## LaHfSbO6 in P312
r2SCAN+rVV10 results
calculated band gap: 4.08 eV

## orthorhombic B$_6$P in Cmcm, no. 63
HSE06 results
calculated band gap: 3.85 eV
experimental value: B6P (rhombohedral, R-3m): band gap 3.4 eV (298 K, indirect)

## rhombohedral Be(NO$_3$)F in R3, no. 146
r2SCAN+rVV10 results
calculated band gap: 4.48 eV

## monoclinic Mg$_3$GaN$_3$ in P2/m, no. 10
HSE06 results
calculated band gap: 2.69 eV

## orthorhombic Cu$_2$SnTaTe$_5$ in C222$_1$, no. 20
r2SCAN+rVV10 results
calculated band gap: 0.00 eV

## CuV8O20 in Amm2
r2SCAN results
calculated band gap: 0.00 eV

## monoclinic GeTa$_2$Te$_6$ in P2$_1$/c, no. 14
r2SCAN+rVV10 results
calculated band gap: 0.00 eV

## orthorhombic Cd$_2$AsSe$_4$F in Pnnm, no. 58
r2SCAN+rVV10 results
calculated band gap: 0.69 eV